According to transition-state theory on r2SCAN+rVV10 with RPBE's prefactor, a single Ru adatom on Co(0001) with Ga in a quarter of its top layer (remark: not checked against measurements; the added element's arrangement is assumed) has a k_hop per path along the easiest direction (T = 25 °C) of 13 s⁻¹, a k_hop per path along the easiest direction (T = 100 °C) of 2200 s⁻¹, a k_hop per path along the easiest direction (T = 250 °C) of 750000 s⁻¹ and a k_hop per path along the easiest direction (T = 400 °C) of 1.9e+07 s⁻¹.
According to PBE0-D3(BJ), the gas-phase reaction ZnEt2 + NH3 → ZnEt(NH2) + C2H6 has a transition-state imaginary wavenumber (magnitude) of 1520 1/cm, a d(N-H) of the breaking bond in the transition state of 1.294 Å, a d(Zn-C) of the breaking bond in the transition state of 2.266 Å, a d(C-H) of the forming bond in the transition state of 1.464 Å and a d(Zn-N) of the forming bond in the transition state of 2.003 Å.
At the rev-vdW-DF2 level, the band of the O-H stretch of OH bonded to two Al (one mode per cell) at the reacting site after the step O-H* + SiH3(NSi2H6) → O-SiH3* + disilazane on hydroxylated α-Al2O3(0001), with 15.3 bridging OH per nm² (1.4 nm² cell) (remark: the product may have lower forms) shows an average length of the stretching bonds of 0.971 Å.
At the GGA-PBEsol level, the Ag impurity on the (111) surface of Ni (nickel) (Fm-3m) (unreconstructed, with the A step (close-packed, with a square microfacet), on the vicinal (557) surface with terraces 12.0 Å wide, one Ag per 7.3 Å of step) (remark: not checked against measurements) shows a step-edge binding energy E_b (most favourable terrace site to most favourable step site, positive for attraction to the step) of 0.36 eV, a change in step line energy upon Ag segregation from the terrace to the step edge of -49 meV/Å, a log10 enrichment factor of the preferred step site over the preferred terrace site from dilute-limit Boltzmann statistics at 25 °C of 6.1, a log10 enrichment factor of the preferred step site over the preferred terrace site from dilute-limit Boltzmann statistics at 200 °C of 3.9 and a log10 enrichment factor of the preferred step site over the preferred terrace site from dilute-limit Boltzmann statistics at 400 °C of 2.7.
At the r2SCAN meta-GGA level, monoclinic ZrO2 of space group P21/c doped with La (6.25% of cation sites) and Y (6.25% of cation sites), compensated by vacancies on 3.12% of O sites (stress-free, one quasi-random Zr28La2Y2O62 cell) shows an average low-frequency dielectric constant at constant strain of 20.9, a smallest principal value of ε_r^S (static) of 17.9, a middle eigenvalue of the static dielectric tensor at fixed strain of 21.5 and a largest principal static relative permittivity ε^S of 23.3.
According to transition-state theory on HSE06-D3(BJ)//r2SCAN+rVV10, thiophene adsorbed on amorphous Si3N4 with 4.3 NH2 and 4.3 NH per 100 Å² of surface (1.16 nm² cell) (remark: not checked against measurements; one patch of a glass that a learned potential made; the slab has a lower form) has an Arrhenius E_a for molecular desorption at 250 °C of 0.56 eV, a log10(k_des/s⁻¹) for molecular desorption at 150 °C of 9.0, a log10(k_des/s⁻¹) for molecular desorption at 250 °C of 10.3, a log10(k_des/s⁻¹) for molecular desorption at 350 °C of 11.2 and a log10(k_des/s⁻¹) for molecular desorption at 450 °C of 11.7.
According to scalar-relativistic PBE0, an isolated pair of neutral C and Pd atoms (lowest electronic state found, head-on collision, by centre-of-mass energy) (remark: not checked against measurements) has a minimum approach distance at an energy of 1000 eV of 0.4085 Å and a minimum approach distance at an energy of 3000 eV of 0.2636 Å.
According to ωB97M-V//ωB97X-D3(BJ), the gas-phase dissociation Zr(NEt2) → Zr + NEt2 (remark: not checked against measurements; a ground state's spin is unsure; an atom's spin-orbit lowering may be too small) has a BDE at 0 K of 3.37 eV.